Computed values

## Ta5Mo4Fe (space group P4/mmm), (105) surface
r²SCAN results
surface energy: 2.85 J/m²

## In7CrV8O32 (space group C2/m)
r²SCAN results
remark: the magnetic order is undecided
net moment: 0.06 μB per atom

## SnSiO3 (space group P2/c)
HSE results
calculated least direct gap: 3.45 eV
calculated band gap with spin-orbit coupling: 3.44 eV

## W4Mo5 (space group I4/mmm)
r²SCAN results
energy above competing phases: 7 meV/atom
states at Fermi level: 0.52 per eV per atom